Calculated properties

amorphous SiO2 with 4.1 OH per nm², carrying the product of O-H* + RuCp2 → O-Ru(C5H5)* + CpH, H2 adsorbed, 1.45 nm² cell | transition-state theory on r2SCAN+rVV10 (remark: not checked against measurements; one patch of a glass that a learned potential made; the precursor's own reaction is doubtful; the slab has a lower form) | Arrhenius activation energy Ea,des for desorption of the intact molecule, T = 250 °C: 0.29 eV | log10(A_des / s⁻¹) for molecular desorption at 250 °C: 15.2 | log10 of the first-order rate constant for molecular desorption in s⁻¹ at 150 °C: 11.8 | log10 of the first-order rate constant for molecular desorption in s⁻¹ at 250 °C: 12.4 | log10 of the first-order rate constant for molecular desorption in s⁻¹ at 350 °C: 12.9